1. Al₂Co₂S₅ [Pm]: r2SCAN+rVV10 largest local moment 2.22 Bohr magnetons, μ_0M 0.00 T, lowest energy among non-FM spin configurations, referenced to FM -165.3 meV per magnetic atom
2. LaMnSnO5 [Pc]: r2SCAN+U calculated minimum direct band gap 1.30 eV
3. La3AlO [Pm-3m], (111) surface: r2SCAN+rVV10 work function φ 3.26 eV
4. Sn₄As₂Se [R-3m], compare: mixture: BEEF-vdW against the same mixture relaxed again (remark: relaxed again to a volume 9% larger than its try's) formation energy from competing phases (BEEF-vdW) 10 meV/atom